According to PET-OMat-S+D3(BJ) (machine-learned potential), In2PSb [C2] has a V/N of 30 A^3/atom. According to r2SCAN meta-GGA, a (001)-cut slab of Au2Cu3 (thickness ≈ 15 Å) has a calculated band gap of 0.0 eV. According to vdW-DF2, a 2D sheet of Zr2NbTe6 [C2/m] (2-layer) has a calculated band gap of 0.0 eV. According to PET-MAD-S 1.6 (machine-learned potential), Ba2Al3GaSe8 [Pm] has a transverse elastic wave velocity in the polycrystal of 2.051 km/s and a Debye temperature (elastic) of 220.1 K.